{"formula": "amorphous HfO2 on monolayer WSe2", "case": "Hf atom (bonded to 6 O at 1.96 to 2.23 Å; 4.9 Å from the defect's centre; 2.9 Å into the amorphous HfO2 from the interface) at interstitial H (charge +1; 1.7 Å into the amorphous HfO2 from the interface) in a stack", "xc": "PBEsol ΔSCF on HSE06+D3(BJ) geometries", "remark": "atoms' shifts narrowly missed their lab check; one small model of the interface; includes a wider rearrangement of the stack; the frozen core made Hf's shifts 21% too large in test molecules", "core-level Hf 4f binding-energy shift (relative to the mean line inside the amorphous HfO2 without the defect) [eV]": 0.18, "initial-state part of the Hf 4f shift (relative to the mean line inside the amorphous HfO2 without the defect) [eV]": 0.18, "final-state (screening) part of the Hf 4f shift (relative to the mean line inside the amorphous HfO2 without the defect) [eV]": 0.00}
{"formula": "monoclinic hafnium oxide", "case": "Cu–La defect pair (Cu_i–La_Hf), charge 0, atom: Hf with 7 O at 2.02 to 2.26 Å and 1 Cu at 2.50 Å, 2.5 Å from the defect", "xc": "r2SCAN ΔSCF", "remark": "such values missed their lab check, which had only other elements; the frozen core may make Hf's shifts 10 to 20% too large", "core-level Hf 4f binding-energy shift (relative to the perfect crystal) [eV]": -0.32, "initial-state part of the Hf 4f shift (relative to the perfect crystal) [eV]": -0.20, "final-state (screening) part of the Hf 4f shift (relative to the perfect crystal) [eV]": -0.12}